First-principles data

Ti$_{3}$Nb$_{2}$Ge$_{3}$ (titanium niobium germanide) (I4/m) by r²SCAN -> density 7.05 g/cm³, energy above competing phases 18 meV/atom, cohesive energy 5.47 eV/atom, states at Fermi level 0.67 per eV per atom
CoAl$_{3}$O$_{6}$ (cobalt aluminum oxide) (Pc) by r²SCAN -> density 4.61 g/cm³, energy above competing phases 12 meV/atom, cohesive energy 6.06 eV/atom
Rb$_{2}$GeCl$_{6}$ (Fm-3m) by vdW-DF-cx -> density 3.12 g/cm³, energy above competing phases -53 meV/atom
Na$_{2}$LiLaV$_{2}$O$_{8}$ (P-3m1) by r²SCAN -> density 3.95 g/cm³, cohesive energy 5.58 eV/atom
intermetallic Ca$_{3}$NiCu$_{2}$ (Cmcm) by PBE -> density 3.63 g/cm³, energy above competing phases 6 meV/atom, cohesive energy 3.07 eV/atom, states at Fermi level 0.55 per eV per atom
intermetallic BaPdZn (P4/nmm) by r²SCAN -> density 6.49 g/cm³, cohesive energy 3.01 eV/atom, states at Fermi level 0.452 per eV per atom
BaIr2B2 (I4/mmm) by r2SCAN+rVV10 -> density 10.30 g/cm³, energy above competing phases 15 meV/atom, cohesive energy 6.58 eV/atom, states at Fermi level 0.23 per eV per atom
NdRhCuGe2 (Cmme) by r²SCAN -> density 8.50 g/cm³, states at Fermi level 0.363 per eV per atom
layered perovskite K$_{2}$La$_{2}$Ti$_{3}$O$_{10}$ by r²SCAN -> density 4.90 g/cm³, energy above competing phases -5 meV/atom, cohesive energy 6.38 eV/atom
intermetallic Sc$_{2}$Hf (Cmcm) by r²SCAN -> density 6.28 g/cm³, energy above competing phases 43 meV/atom, cohesive energy 4.77 eV/atom, states at Fermi level 1.24 per eV per atom
orthorhombic YF$_{3}$ by r²SCAN -> density 5.06 g/cm³, energy above competing phases -1051 meV/atom, cohesive energy 6.18 eV/atom [expt.: density = 5.069 g/cm³ (orthorhombic YF3 type, X-ray density, X-ray diffraction), cohesive energy = 6.14 eV per atom (heats of formation)]
Ca$_{2}$AcCu$_{2}$Si$_{2}$ (calcium actinium copper silicide) (C2/m) by r²SCAN -> density 4.85 g/cm³, cohesive energy 4.00 eV/atom, states at Fermi level 0.509 per eV per atom
gamma''-NbNi$_{3}$ (I4/mmm) by r²SCAN -> density 9.26 g/cm³, energy above competing phases 7 meV/atom, cohesive energy 5.37 eV/atom, states at Fermi level 0.38 per eV per atom
NaErMgCl$_{6}$ (sodium erbium magnesium chloride) (C2) by r2SCAN+rVV10 -> density 3.19 g/cm³
W$_{2}$CS$_{2}$ (P6$_{3}$/mmc) by r²SCAN -> density 9.64 g/cm³, energy above competing phases 59 meV/atom, cohesive energy 6.45 eV/atom, states at Fermi level 0.10 per eV per atom
D019 ZrNi$_{3}$ by r²SCAN -> density 8.65 g/cm³, energy above competing phases -33 meV/atom, cohesive energy 5.35 eV/atom, states at Fermi level 0.33 per eV per atom [expt.: density = 8.3 g/cm³]
Li4TiS4 (I222) by r2SCAN+rVV10 -> density 1.94 g/cm³, energy above competing phases 103 meV/atom, cohesive energy 4.08 eV/atom
Ca$_{2}$HgN$_{2}$ (calcium mercury nitride) (I4/mmm) by r2SCAN+rVV10 -> density 6.07 g/cm³, energy above competing phases 38 meV/atom, cohesive energy 3.68 eV/atom, states at Fermi level 0.07 per eV per atom
2H-CuScO$_{2}$ by PBEsol -> density 4.65 g/cm³
Ir2O3 (R-3c) by r²SCAN -> density 13.06 g/cm³, cohesive energy 5.03 eV/atom
KIr2Sb2 (I4/mmm) by r²SCAN -> density 8.74 g/cm³, energy above competing phases 5 meV/atom, cohesive energy 4.40 eV/atom, states at Fermi level 0.32 per eV per atom
BaLaYMgPo5 (Cmc21) by r2SCAN+rVV10 -> density 7.31 g/cm³, energy above competing phases 5 meV/atom, cohesive energy 4.15 eV/atom
vanadinite (Pb$_{5}$V$_{3}$O$_{12}$Cl) by r2SCAN+rVV10 -> density 7.04 g/cm³, energy above competing phases -22 meV/atom, cohesive energy 5.23 eV/atom [expt.: density = 6.9 g/cm³ (vanadinite, specific gravity)]
ErFe2B2 (I4/mmm) by PBEsol -> density 8.71 g/cm³, states at Fermi level 0.58 per eV per atom
RaZnOSe (Cmcm) by r²SCAN -> density 7.24 g/cm³, energy above competing phases 28 meV/atom, cohesive energy 3.99 eV/atom
KNi$_{12}$B$_{6}$ (potassium nickel boride) (R-3m) by r²SCAN -> density 6.97 g/cm³, energy above competing phases 40 meV/atom, cohesive energy 5.17 eV/atom, states at Fermi level 0.45 per eV per atom
K$_{2}$YInO$_{4}$ (potassium yttrium indium oxide) (P2/m) by r²SCAN -> density 4.71 g/cm³, energy above competing phases 29 meV/atom, cohesive energy 4.83 eV/atom
Li$_{4}$OsO$_{6}$ (lithium osmium oxide) (C2/m) by r2SCAN+rVV10 -> density 5.15 g/cm³, energy above competing phases 20 meV/atom, cohesive energy 4.65 eV/atom
La$_{3}$Ni$_{7}$B$_{2}$ (lanthanum nickel boride) (R-3m) by r²SCAN -> density 8.31 g/cm³, energy above competing phases 43 meV/atom, cohesive energy 5.09 eV/atom, states at Fermi level 0.69 per eV per atom
NeWS$_{2}$ (P-6m2) by r2SCAN+rVV10 -> density 5.86 g/cm³, energy above competing phases 23 meV/atom, cohesive energy 4.32 eV/atom
AgCdSb$_{2}$O$_{7}$ (Imma) by r²SCAN -> density 7.03 g/cm³, energy above competing phases 9 meV/atom, cohesive energy 3.92 eV/atom
Mg$_{2}$ThN$_{2}$ (magnesium thorium nitride) (P-3m1) by r²SCAN -> density 7.36 g/cm³, energy above competing phases 272 meV/atom, cohesive energy 4.68 eV/atom, states at Fermi level 0.23 per eV per atom